Q: What does r2SCAN meta-GGA give for IrZn6 [Cmmm]?
A: The electronic DOS at the Fermi energy is 0.29 per eV per atom.

Q: What does r2SCAN meta-GGA give for Mg5PdAg6 [Immm]?
A: The dip position in the reflection spectrum is 520 nm and the reflectance at the local minimum of the reflection spectrum is 62 %.

Q: What does r2SCAN meta-GGA give for Sc3Ni4Ge4 [Immm]?
A: The second-order elastic constant C44 is 78.2 GPa, the second-order elastic constant C55 is 77.9 GPa and the second-order elastic constant C66 is 92.0 GPa.

Task: estimate the r²SCAN with spin–orbit coupling result for Cs2Rb3TlF6 [C2/m].
Answer: valence-band spin splitting 0.00 meV, linear spin-splitting coefficient for holes 0.00 eV Å, conduction-band spin splitting 0.00 meV and CB spin-splitting coefficient α 0.00 eV Å

Task: estimate the r2SCAN meta-GGA result for Cs3Cr2O8H [C2/c].
Answer: energy separation ΔE to the next valence band 0.00 eV

Q: What does r2SCAN meta-GGA give for BaMn2Al9 [P6/mmm]?
A: The site-projected magnetic moment of Ba is -0.04 μ_B and the site-projected magnetic moment of Mn is 1.96 μ_B.

Task: estimate the r²SCAN+rVV10 result for Ba8P5Se [I-4].
Answer: average Ba Bader charge 1.29 e, average P Bader charge -1.78 e and average Se Bader charge -1.44 e

Task: estimate the r2SCAN meta-GGA result for Sr2HTeF [I-4m2].
Answer: DOS effective mass md* of the conduction band 0.66 m₀, effective density of states in the conduction band at 300 K 1.3e+19 cm⁻³, energy separation to the next conduction band 1.24 eV, effective mass of holes 0.67 m₀, m*_DOS,h 5.4 m₀ and Nv at 300 K 3.1e+20 cm⁻³

Task: estimate the r2SCAN meta-GGA result for Li2Ag2Al [C2/m].
Answer: 4d-projected local density of states at the Fermi level per eV per silver atom 0.075 and 3p-projected local density of states at the Fermi level per eV per aluminum atom 0.96

Task: estimate the r2SCAN meta-GGA result for WRuIr2 [Cmcm].
Answer: second-order elastic constant C11 697 GPa, second-order elastic constant C12 206 GPa, second-order elastic constant C13 196 GPa, second-order elastic constant C22 675 GPa, second-order elastic constant C23 207 GPa and second-order elastic constant C33 750 GPa

Q: What does r2SCAN meta-GGA give for MgRuSi [Fmmm]?
A: The E_form is -0.47 eV per atom.

Q: What does r²SCAN shifted to the HSE06 gap with spin–orbit coupling give for ordered TlSr0.5Ca0.5Cl3 [R3]?
A: The refractive index n (λ → ∞) is 1.81, the electronic dielectric constant is 3.26, the refractive index at 589 nm is 1.85, the zero-frequency electronic birefringence Δn(0) is 0.028, the 589 nm birefringence is 0.031 and the Abbe number (νd) is 27.

Task: estimate the r2SCAN meta-GGA result for Y4Mg3Rh2 [P2/m].
Answer: unscreened Drude plasma energy 3.14 eV, lowest bare plasma energy over all polarisations 2.84 eV, energy of the lowest plasmon mode 12.05 eV, Q_LSP (−ε′/ε″) at 633 nm 0.34, solar absorptivity of the opaque material 40 % and T_lum (film thickness 10 nm) 31 %

Task: estimate the r2SCAN meta-GGA result for lithium scandium diphosphate [P21].
Answer: number of electrons in occupied 3d states per Sc atom 1.1, Sc 3d-band center vs. VBM (occupied states) -3.31 eV, number of electrons in occupied 3p states per P atom 1.1, P 3p-band center vs. VBM (occupied states) -5.07 eV, number of electrons in occupied 2p states per O atom 5.0 and O 2p-band center vs. VBM (occupied states) -2.68 eV

Task: estimate the r2SCAN meta-GGA result for AuIn3Sn [C2/m].
Answer: minimum Au–In interatomic distance 2.77 angstrom and minimum Au–Sn interatomic distance 2.80 angstrom

Q: What does r2SCAN meta-GGA give for LiSr2US5 [Cmc21]?
A: The minimum Li–S interatomic distance is 2.34 angstrom, the minimum U–S interatomic distance is 2.50 angstrom and the minimum Sr–S interatomic distance is 2.89 angstrom.